Task: estimate the r2SCAN+rVV10 result for the (0001) surface of Pd3S4 in R-3m (slab: large).
Answer: OOH adsorption energy E_ads from the exchange-correlation functional used in this trial 4.063 eV